DFT results

1. clean W(110) surface, reaction Hf(MeCp)2Me(OMe) → C14H19HfO* + H* (by C-H scission; Hf(MeCp)2Me(OMe) = methoxo(methyl)bis(methylcyclopentadienyl)hafnium) at a full inhibitor layer of butanethiol (bound by BuSH → C4H9S* + ½ H2; 6.1 per nm²), 1.48 nm² periodic slab model: rev-vdW-DF2//r2SCAN+rVV10 (remark: not checked against measurements; from a constrained structure, not a true saddle) ΔE‡ relative to the separated reactants 7.38 eV, activation energy from the adsorbed state 7.88 eV, ΔETS, inhibited minus uninhibited surface, each at its best site 9.78 eV
2. amorphous HfO2 with 6.7 F per nm², reaction Ru(dmbd)(CO)3 → Ru(dmbd)(CO)2* + CO (Ru(dmbd)(CO)3 = tricarbonyl(2,3-dimethylbutadiene)ruthenium), 1.19 nm² cell, gas at 10 Pa: transition-state theory on r2SCAN+rVV10 (remark: this method missed its lab check on sticking probabilities; one patch of a glass that a learned potential made; the slab has a lower form) Arrhenius parameter Ea for the rate constant from the adsorbed state at 250 °C 1.30 eV, log10 of the pre-exponential factor for the reaction from the adsorbed state in s⁻¹ at 250 °C 13.2, common logarithm of the forward reaction rate coefficient (per second, from the adsorbed state) at 250 °C 0.7, log10 of the reverse rate constant in s⁻¹ at 250 °C 9.7, log10 of the reactive sticking coefficient at 250 °C -7.5
3. hydroxylated hexagonal La2O3(0001), with 10.0 OH per nm², reaction MoO2Cl2 → MoO2Cl* + Cl* at a full inhibitor layer of aniline (bound by aniline + OH* → C6H6N* + H2O; 3.3 per nm²), 1.20 nm² cell, gas at 10 Pa: transition-state theory on r2SCAN+rVV10 (remark: not checked against measurements; from a constrained structure, not a true saddle; the constraint may raise the top; the slab has a lower form; the surface has many forms, and lower ones may exist; with estimated vibrations) log10 of the pre-exponential factor for the reaction from the adsorbed state in s⁻¹ at 400 °C 12.4, common logarithm of the forward reaction rate coefficient (per second, from the adsorbed state) at 400 °C 5.7
4. bare (100) face of TiN, dicarbonyl(cyclopentadienyl)(ethyl)ruthenium adsorbed on a full inhibitor layer of butanethiol (bound by BuSH → C4H9S* + ½ H2; 5.6 per nm²), 1.78 nm² periodic slab model: r2SCAN+rVV10 (remark: its electronic state is in doubt; the reference layer relaxed to a lower form) shortest distance from the molecule's O to an inhibitor's H 2.54 angstrom, z-position of the precursor Ru relative to the top heavy atom of the undisturbed layer 3.7 angstrom, q_Bader of the adsorbed molecule -0.01 e
5. H-covered Si₀.₅Ge₀.₅(100)-(2×1) in which both atoms of every dimer carry one H each, reaction Si-H* + SiH3Cl → Si-SiH3* + HCl, 1.22 nm² periodic slab model: HSE06-D3(BJ)//r2SCAN+rVV10 (remark: r2SCAN+rVV10 missed its lab check on barriers; one random arrangement of the alloy) activation energy from the adsorbed state 1.81 eV, ΔE‡ relative to the separated reactants 1.41 eV
6. amorphous MoO₃ with 4.1 OH/nm² (model of the native oxide on Mo), reaction Ru(tmm)(CO)3 → Ru(tmm)(CO)2* + CO (Ru(tmm)(CO)3 = tricarbonyl(trimethylenemethane)ruthenium) at a full inhibitor layer of aniline (bound by aniline + OH* → C6H6N* + H2O; 2.7 per nm²), less one molecule per cell,, A = 1.46 nm², P = 10 Pa: transition-state theory on HSE06-D3(BJ)//r2SCAN+rVV10 (remark: not checked against measurements; a structure isn't fully relaxed; one patch of a glass that a learned potential made; with estimated vibrations) Arrhenius activation energy for product desorption into the gas phase at 250 °C 0.17 eV, log10 of the desorption rate constant of the gaseous product in s⁻¹ at 250 °C 12.6
7. clean Cu(111) surface, reaction [CH3O3S]* + Ru(tmm)(CO)3 → [CH3O3S]Ru(tmm)(CO)2* + CO (Ru(tmm)(CO)3 = tricarbonyl(trimethylenemethane)ruthenium) at a full inhibitor layer of methanesulfonic acid (bound by MeSO3H → CH3SO3* + ½ H2; 5.4 per nm²), less one molecule per cell,, A = 1.48 nm², P = 10 Pa: transition-state theory on rev-vdW-DF2//r2SCAN+rVV10 (remark: not checked against measurements; the reference layer relaxed to a lower form; with estimated vibrations) common logarithm of the forward reaction rate coefficient (per second, from the adsorbed state) at 250 °C -3.8, Arrhenius activation energy for product desorption into the gas phase at 250 °C 0.26 eV, log10 of the desorption rate constant of the gaseous product in s⁻¹ at 250 °C 12.0, log10 of the reactive sticking coefficient at 250 °C -18.2
8. distorted bare cubic TaN(100) surface, (dimethylamino)trimethylsilane adsorbed, 1.54 nm² periodic slab model: r2SCAN+rVV10 (remark: a structure isn't fully relaxed; the ideal slab's distortion is peculiar to this cell) minimum N(molecule)–Ta(surface) distance 2.46 angstrom, maximum fractional increase in the molecule's Si-N bond length upon adsorption 5 %, q_Bader of the adsorbed molecule -0.03 e
9. amorphous SiO₂ with 4.1 OH/nm², reaction O-[C3H9Si]* + Si(OH)(OtBu)3 → O-Si(OtBu)3* + [C3H9Si]OH (Si(OH)(OtBu)3 = tris(tert-butoxy)(hydroxy)silane) at a full inhibitor layer of (dimethylamino)trimethylsilane (bound by SiMe3(NMe2) + H* → SiC3H9* + C2H7N; 2.8 per nm²), 1.45 nm² periodic slab model: HSE06-D3(BJ)//r2SCAN+rVV10 (remark: not checked against measurements; from a constrained structure, not a true saddle; one patch of a glass that a learned potential made; the slab has a lower form) ΔE‡ relative to the separated reactants 3.09 eV, activation energy from the adsorbed state 3.89 eV
10. 4H-SiC(0001), with one H on each top Si atom, reaction Si-H* + Hf(NEtMe)4 → Si-Hf(NEtMe)3* + HNEtMe (Hf(NEtMe)4 = tetrakis(ethylmethylamido)hafnium), 1.56 nm² cell: optB88-vdW//r2SCAN+rVV10 (remark: r2SCAN+rVV10 missed its lab check on barriers; a lower path may exist; on the hexagonally stacked one of this polytype's two terraces; the saddle may be that of another motion) activation energy from the adsorbed state 1.65 eV, ΔE‡ relative to the separated reactants 0.76 eV
11. clean Ru(0001) surface, tricarbonyl(trimethylenemethane)ruthenium adsorbed on a full inhibitor layer of butyl(dimethylamino)dimethylsilane (bound by SiMe2(nBu)(NMe2) → SiC8H20N* + ½ H2; 1.9 per nm²), 1.57 nm² periodic slab model: optB88-vdW//r2SCAN+rVV10 (remark: not checked against measurements; it binds more strongly between the inhibitors) energy of molecular adsorption, with negative values meaning bound -0.64 eV
12. bare C54-TiSi2(001), reaction Hf(NMe2)4 → C8H23HfN4* + H* (by C-H scission; Hf(NMe2)4 = tetrakis(dimethylamido)hafnium) at a full inhibitor layer of aniline (bound by aniline → C6H6N* + H*; 4.5 per nm²), 1.57 nm² cell, gas at 10 Pa: transition-state theory on optB88-vdW//r2SCAN+rVV10 (remark: not checked against measurements; a higher saddle may lie on the way; the inhibitors move aside, over an unknown barrier; the slab has a lower form; with estimated vibrations) common logarithm of the forward reaction rate coefficient (per second, from the adsorbed state) at 250 °C -18.0, log10 of the reverse rate constant in s⁻¹ at 250 °C 3.7, log10 of the reactive sticking coefficient at 250 °C -30.2
13. OH-terminated wz-CoO(0001), 5.7 bridge-bonded OH per nm², a model for cobalt's native oxide, bis(ethylcyclopentadienyl)ruthenium adsorbed on a full inhibitor layer of butylphosphonic acid (bound by BuPO3H2 → PC4H10O3* + H*; 2.8 per nm²), 1.40 nm² periodic slab model: transition-state theory on rev-vdW-DF2//r2SCAN+rVV10 (remark: not checked against measurements; this method nearly closes the oxide's gap; with estimated vibrations) activation energy of non-dissociative desorption at 250 °C (Arrhenius) 0.76 eV, log10 of the rate constant for non-dissociative desorption in s⁻¹ at 150 °C 9.2, log10 of the rate constant for non-dissociative desorption in s⁻¹ at 250 °C 10.9, log10 of the rate constant for non-dissociative desorption in s⁻¹ at 350 °C 12.1
14. bare (100) face of TiC, reaction [C4H9S]* + Ru(EtCp)2 → EtCp* + [C4H9S]Ru(EtCp) (Ru(EtCp)2 = bis(ethylcyclopentadienyl)ruthenium) at a full inhibitor layer of butanethiol (bound by BuSH → C4H9S* + H*; 2.5 per nm²), less one molecule per cell,, A = 1.21 nm², P = 10 Pa: transition-state theory on optB88-vdW//r2SCAN+rVV10 (remark: not checked against measurements; no saddle was found; the products lie above the transition state; with estimated vibrations) log10 of the reactive sticking coefficient at 250 °C -18.2
15. Si(100)-(2×1) surface with one NH₂ and one H per dimer and all NH₂ groups aligned on one side of the row, reaction N-H* + MoCl5 → N-MoCl4* + HCl, 1.18 nm² periodic slab model: optB88-vdW//r2SCAN+rVV10 (remark: r2SCAN+rVV10 missed its lab check on barriers; a higher saddle may lie on the way; includes a rearrangement of the surface; the adsorbed molecule has a nearly broken bond; the saddle covers only part of the step; the saddle may be that of another motion) activation energy from the adsorbed state 0.62 eV
16. amorphous Al2O3 with 7.2 OH per nm², carrying the product of O-H* + MoO2Br2 → O-MoO2Br* + HBr, H2 adsorbed, 1.11 nm² cell: rev-vdW-DF2//r2SCAN+rVV10 (remark: not checked against measurements; one patch of a glass that a learned potential made; the slab has a lower form) energy of molecular adsorption, with negative values meaning bound -0.10 eV